DFT results

transition-state theory on rev-vdW-DF2//r2SCAN+rVV10 predicts that the reaction O-H* + Ru(EtCp)2 → O-Ru(EtCp)* + EtCpH (Ru(EtCp)2 = bis(ethylcyclopentadienyl)ruthenium) at a full inhibitor layer of (3-aminopropyl)triethoxysilane (bound by APTES + H* → SiC7H18NO2* + C2H6O; 1.4 per nm²), less one molecule per cell, on amorphous SiO$_2$ with 4.1 OH/nm² (supercell area 1.45 nm², p$_{gas}$ = 10 Pa) (remark: not checked against measurements; one patch of a glass that a learned potential made; the product can fall back, so it assumes a further step that takes 1 s; the slab has a lower form; with estimated vibrations) has a log10 of the net rate per site in s⁻¹ at 150 °C, ignoring competing reactions of -20.0, a log10 of the net rate per site in s⁻¹ at 250 °C, ignoring competing reactions of -16.4 and a log10 of the net rate per site in s⁻¹ at 350 °C, ignoring competing reactions of -14.2.
r2SCAN+rVV10//rev-vdW-DF2 gives C(ads) on Ir(211) predosed with O to 3.7 atoms per nm² (surface cell area 1.09 nm²) (remark: the same calculation in rev-vdW-DF2 missed its lab check on clean surfaces) a ΔE$_{form}$ (ref. CH$_4$(g) and H$_2$(g)) of 1.85 eV and a change in adsorption energy relative to the clean surface (positive = weaker binding) of 0.57 eV.
r2SCAN+rVV10 predicts that the removal of one surface atom as AlF3(g) on fluorine-exchanged hydroxylated α-Al$_2$O$_3$(0001) (15.3 bridging OH nm⁻², 10.2 nm⁻² of them replaced by F) (1.37 nm² surface cell) (remark: not checked against measurements; an upper bound) has a lowest-energy removal cost among the sites examined, any ligands taken off the surface of 4.81 eV.
scalar-relativistic PBE0 predicts that an isolated system of two neutral hydrogen atoms (lowest-energy state found, with respect to the isolated atoms) (remark: not checked against measurements) has a V(r = 0.25 Å) of 15.70 eV, a V(r = 0.3 Å) of 8.446 eV, a V(r = 0.35 Å) of 3.827 eV, a V(r = 0.4 Å) of 0.796 eV, a V(r = 0.45 Å) of -1.220 eV and a V(r = 0.5 Å) of -2.562 eV.
RPBE//rev-vdW-DF2 predicts that the reaction dmap* → CH3N(CH3)CH2C(CH3)O* + H* on Ni(111) (dmap: 1-dimethylamino-2-propoxide) has an intrinsic activation energy of the surface step, from the adsorbed reactant of 1.01 eV.
scalar-relativistic r2SCAN predicts that an isolated system of one neutral cobalt atom and one neutral niobium atom (lowest-energy state found, with respect to the isolated atoms) (remark: not checked against measurements; r2SCAN's free Co atom has a configuration that isn't the lowest in CCSD(T)) has a V(r = 1.5 Å) of 3.283 eV, a V(r = 1.6 Å) of 0.432 eV, a V(r = 1.8 Å) of -1.732 eV and a V(r = 2 Å) of -2.293 eV.
ωB97M-V/SMD//B3LYP-D4 predicts that aqueous-phase scission of the germanium–silicon bond in Ge(OH)$_2$F-SiH$_3$ (a molecular model for SiGe) by HF (3 additional explicit water molecules, 1 M etchant, associative mechanism) (remark: this method missed its lab check) has a Gibbs energy change ΔG for forming the prereaction complex from the separated reactants at 25 °C of 22.9 kJ/mol, a ΔG(separated reactants → TS1) for Ge-F formation with 2 H transfers at 25 °C of 28.1 kJ/mol, a Gibbs energy of the addition intermediate at 25 °C measured from the isolated reactants of 22.1 kJ/mol, a ΔG(TS2, Ge–Si cleavage + H transfer) vs. separated reactants at 25 °C of 192.2 kJ/mol and a G$_{rel}$ of the product complex (25 °C, reference: infinitely separated reactants) of 2.0 kJ/mol.
scalar-relativistic Hartree-Fock gives an isolated system of one neutral rubidium atom and one neutral molybdenum atom (lowest state found, impact parameter b = 0, vs. E$_{cm}$) (remark: not checked against measurements) an internuclear separation at closest approach for E = 1 eV of 2.761 Å, an internuclear separation at closest approach for E = 3 eV of 2.299 Å, an internuclear separation at closest approach for E = 10 eV of 1.848 Å, an internuclear separation at closest approach for E = 30 eV of 1.511 Å, an internuclear separation at closest approach for E = 100 eV of 1.180 Å and an internuclear separation at closest approach for E = 300 eV of 0.912 Å.
r2SCAN+rVV10 gives a 3-atom W cluster on bare monoclinic HfO2(-111) (unreacted with the surface) (remark: this method missed its lab check; rests on an intact structure that is metastable against reacting with the surface; the flat form isn't level) an energy of the heaped or upright form less the flat-lying form of 0.52 eV.
r2SCAN+rVV10 with HSE06 band edges gives a substitutional hydrogen impurity at the tellurium site in rhombohedral Sb$_2$Te$_3$ (Wyckoff position 6c, coordinated by 3 Sb at an average distance of 3.00 Å) (remark: an unsure finite-size correction; a lower state may be missing; spin-orbit coupling matters here, and is left out; a charge may not be stable; this method missed its lab check) a (1+/1-) defect level above the top of the valence band of 0.22 eV and a (1+/1-) defect level below the bottom of the conduction band of 0.21 eV.
PBEsol (partly with r2SCAN force constants) + T-matrix predicts that a substitutional lead impurity at the germanium site in zinc-blende Ge$_{0.5}$Si$_{0.5}$ (F-43m, No. 216) (ordered cell, neutral defect) (remark: not checked against measurements; the real, disordered material conducts heat much less well) has a resonant frequency of phonon–defect scattering of 1.7 THz.
r2SCAN meta-GGA predicts that the V_N–C complex in zirconium nitride ZrN (Fm-3m, No. 225) (nearest neighbors of C: 6 Zr) has a C Bader charge of -2.18 e and a V$_{Bader}$(C) of 13.6 Å^3.